The (11-20) surface of KZrTe2 (R3m) (6.1 Å film) was studied in HISS+SOC, where its N(E) within ~0.2 eV of E_F equals 0.185 states/eV per atom.